1. Ta4Nb3VC8 (P2/m), neutral C interstitial, 32-atom cell, from the pure elements: DFT (PBEsol) formation energy E_f 3.8 eV
2. La3TlC (Pm-3m), neutral La interstitial, 35-atom cell, from the pure elements: DFT (r2SCAN) formation energy E_f 1.8 eV
3. orthorhombic ZrSnS3Se (Pmn2_1), neutral Zr interstitial (Zr_i), 24-atom supercell, referenced to the pure elements: mBEEF (remark: doubtful: it includes the strain energy of another functional's geometry) formation energy E_f -3.2 eV
4. ZrPdIn2 (P4/mmm), neutral In interstitial, 32-atom cell, from the pure elements: SCAN+rVV10 (remark: doubtful: it includes the strain energy of another functional's geometry) formation energy E_f 4.1 eV
5. tetragonal Zr2NiAl8 (P4/mmm), neutral Al antisite on the Zr site (AlZr), 33-atom supercell, referenced to the pure elements: AM05 (remark: doubtful: it includes the strain energy of another functional's geometry) formation energy E_f 2.2 eV
6. hexagonal Sc2CoAl3 (P6_3/mmc), neutral vacant Sc site (VSc), 36-atom supercell, referenced to the pure elements: hybrid DFT (HSE06) (remark: doubtful: it includes the strain energy of another functional's geometry) formation energy E_f 2.8 eV
7. Ba2Mg3Zn (R-3m), neutral H interstitial, 24-atom cell, from the pure elements: OFR2 (remark: doubtful: it includes the strain energy of another functional's geometry) formation energy E_f -0.5 eV
8. BiRhBr6, neutral vacant Rh site (VRh) in a sheet, 32-atom supercell, referenced to the pure elements: DFT (r2SCAN) formation energy E_f 3.7 eV
9. RbCdInCl6 (P312), neutral H interstitial, 27-atom cell, from the pure elements: DFT (r2SCAN) formation energy E_f 2.0 eV
10. Pt3TeS2Se3 (P3m1), neutral Se vacancy (site 3 of 3), 36-atom cell, from the pure elements: DFT (r2SCAN) (remark: doubtful: it includes the strain energy of another functional's geometry) formation energy E_f 1.8 eV
11. CaNiPt3O8 (R-3m), neutral Ni-on-Pt antisite, 26-atom cell, from the pure elements: DFT (PBEsol) formation energy E_f -0.5 eV
12. triclinic VS2N3Cl2 (P-1), neutral vacant N site (Va_N) (next to 2 S), 32-atom supercell, referenced to the pure elements: r2SCAN+D3(BJ) formation energy E_f -0.3 eV